Na3DyCl6 (C2) (element: Na, temperature: 600, vacancies: 2) was studied in PET-OMat corrected by r2SCAN+rVV10, by classical dynamics, where its base-10 logarithm of the sodium tracer diffusivity D* (or its upper bound) at 600 K and 2% vacancies on the Na sublattice, by MD using a DFT-corrected machine-learning potential equals -5.64 cm²/s, its log σ<sub>ion</sub> (or upper bound) for Na at T = 600 K and 2% Na-site vacancy concentration equals -0.92 log₁₀ of S/cm and its Arrhenius barrier E<sub>act</sub> for Na diffusion at a vacancy fraction of 2% on Na sites, by MD with a DFT-corrected force field equals 0.41 eV. Na7Dy3Cl16 (P-1) (element: Na, temperature: 600, vacancies: 2) was studied in PET-OMat corrected by r2SCAN+rVV10, by classical dynamics, where its base-10 logarithm of the sodium tracer diffusivity D* (or its upper bound) at 600 K and 2% vacancies on the Na sublattice, by MD using a DFT-corrected machine-learning potential equals -5.53 cm²/s, its log σ<sub>ion</sub> (or upper bound) for Na at T = 600 K and 2% Na-site vacancy concentration equals -0.82 log₁₀ of S/cm and its Arrhenius barrier E<sub>act</sub> for Na diffusion at a vacancy fraction of 2% on Na sites, by MD with a DFT-corrected force field equals 0.40 eV.